## TiNb2Sn in P42/mmc, Ta substituting for Nb, 1 in 16
DFT-HSE06 results
ΔE_sub: 0.24 eV

## Mg₄IrZn in I4/m, Au(Ir), 1-in-10 replacement
rev-vdW-DF2 results
remark: doubtful: it includes the strain energy of another functional's geometry
ΔE_sub: -0.05 eV

## Cd2HgZn3Se6 in Cm, Cl substituting for Se (next to 1 Cd, 2 Hg and 1 Zn), 1 in 18
vdW-DF results
remark: doubtful: it includes the strain energy of another functional's geometry
ΔE_sub: -0.17 eV

## tetragonal ordered Cd₀.₂₅Hg₀.₅Zn₀.₂₅Te in P-42m, B-for-Zn substitution, 1 in 4
DFT (LDA) results
remark: doubtful: it includes the strain energy of another functional's geometry
ΔE_sub: 2.70 eV

## Sc4RhPd2In in R-3m, Au substituting for Pd, 1 in 8
DFT-PBEsol results
ΔE_sub: 0.11 eV

## SrCa₃Cu₄ in P3m1, Ni(Cu) (site 2 of 4), 1-in-16 replacement
DFT-r2SCAN results
ΔE_sub: 0.04 eV

## TaRuP in Pnma, Cr substituting for Ru, 1 in 8
DFT-HSE06 results
remark: doubtful: the cell isn't fully relaxed
ΔE_sub: 1.95 eV

## Ba₄PdZn₃ in Pmm2, In(Zn) (site 3 of 3), 1-in-12 replacement
PET-OMat-S (machine-learned potential) results
ΔE_sub: -0.36 eV